Task: estimate the r²SCAN+rVV10 result for C9H4FeN2O4 (P21/c).
Answer: elastic constant (C46) 5.4 GPa

Task: estimate the r²SCAN+rVV10 result for monoclinic Ba5PI5 (C2/m, #12).
Answer: elastic constant (C44) 5.2 GPa, elastic constant (C55) 17.9 GPa, elastic constant (C66) 5.8 GPa, elastic constant (C15) -10.3 GPa, elastic constant (C25) 0.1 GPa and elastic constant (C35) 8.6 GPa

Task: estimate the r²SCAN result for orthorhombic Y4RhSe3 (yttrium rhodium selenide) (Cmmm, #65).
Answer: elastic constant (C11) 109 GPa, elastic constant (C12) 45.9 GPa, elastic constant (C13) 61.8 GPa, elastic constant (C22) 123 GPa, elastic constant (C23) 35.9 GPa and elastic constant (C33) 126 GPa

Q: What does r²SCAN give for HfTiMnRh (P4mm)?
A: The elastic constant (C11) is 355 GPa, the elastic constant (C12) is 104 GPa, the elastic constant (C13) is 115 GPa, the elastic constant (C33) is 363 GPa, the elastic constant (C44) is 72.0 GPa and the elastic constant (C66) is 71.7 GPa.

Task: estimate the r²SCAN result for tetragonal CuZn4 intermetallic (I4/m, #87).
Answer: elastic constant (C16) -5.9 GPa

Task: estimate the r²SCAN result for monoclinic AgAuZn4 intermetallic (C2/m, #12).
Answer: elastic constant (C46) -3.7 GPa

Q: What does r²SCAN+rVV10 give for Sr2AlGeAs (P21/m)?
A: The elastic constant (C46) is -1.7 GPa.

Task: estimate the r²SCAN+rVV10 result for rhombohedral As2TeSe2 (R3m, #160).
Answer: elastic constant (C11) 103 GPa, elastic constant (C12) 33.8 GPa, elastic constant (C13) 20.5 GPa, elastic constant (C33) 41.2 GPa, elastic constant (C44) 17.1 GPa and elastic constant (C14) -8.7 GPa

Task: estimate the r²SCAN result for orthorhombic HoPdAs (holmium palladium arsenide) (Pnma, #62).
Answer: elastic constant (C44) 58.8 GPa, elastic constant (C55) 51.2 GPa and elastic constant (C66) 69.3 GPa

Q: What does r²SCAN give for cubic ScZrAl4 intermetallic (F-43m, #216)?
A: The elastic constant (C11) is 246 GPa, the elastic constant (C12) is 39.8 GPa and the elastic constant (C44) is 90.3 GPa.

Q: What does r²SCAN+rVV10 give for ZrTiTe4 (P2/m)?
A: The elastic constant (C11) is 76.9 GPa, the elastic constant (C12) is 18.1 GPa, the elastic constant (C13) is 13.7 GPa, the elastic constant (C22) is 79.8 GPa, the elastic constant (C23) is 13.1 GPa and the elastic constant (C33) is 34.7 GPa.

Task: estimate the r²SCAN+rVV10 result for triclinic C21H19N3O4 (P1, #1).
Answer: elastic constant (C24) -7.0 GPa, elastic constant (C25) 1.7 GPa, elastic constant (C26) -4.5 GPa, elastic constant (C34) -3.9 GPa, elastic constant (C35) 3.0 GPa and elastic constant (C36) -2.7 GPa

Q: What does r²SCAN give for orthorhombic Y3ZrAs4 (yttrium zirconium arsenide) (Cmmm, #65)?
A: The elastic constant (C11) is 171 GPa, the elastic constant (C12) is 29.0 GPa, the elastic constant (C13) is 75.9 GPa, the elastic constant (C22) is 222 GPa, the elastic constant (C23) is 28.4 GPa and the elastic constant (C33) is 171 GPa.

Q: What does r²SCAN give for rhombohedral AgIrF6 (silver iridium fluoride) (R-3, #148)?
A: The elastic constant (C11) is 30.1 GPa, the elastic constant (C12) is 11.2 GPa, the elastic constant (C13) is 16.9 GPa, the elastic constant (C33) is 28.9 GPa, the elastic constant (C44) is 14.0 GPa and the elastic constant (C14) is -6.2 GPa.

Q: What does r²SCAN+rVV10 give for orthorhombic InGaSeS2 (Cmc2_1, #36)?
A: The elastic constant (C11) is 106 GPa, the elastic constant (C12) is 19.8 GPa, the elastic constant (C13) is 30.6 GPa, the elastic constant (C22) is 38.7 GPa, the elastic constant (C23) is 13.4 GPa and the elastic constant (C33) is 125 GPa.

Task: estimate the r²SCAN+rVV10 result for rhombohedral GaGeSb (R-3m, #166).
Answer: elastic constant (C11) 108 GPa, elastic constant (C12) 36.1 GPa, elastic constant (C13) 27.2 GPa, elastic constant (C33) 131 GPa, elastic constant (C44) 30.4 GPa and elastic constant (C14) 3.1 GPa